Computed values

We ran the study of a defect (r2SCAN+rVV10, against HSE06's band edges) on interstitial H in Ca2NF (calcium nitride fluoride) (space group I4_1/amd, No. 141) and found that its defect formation energy E_f (EF at midgap, most favorable chemical potentials) is 0.81 eV and its formation energy of interstitial H⁺ with the Fermi level at the valence band maximum is -0.61 eV.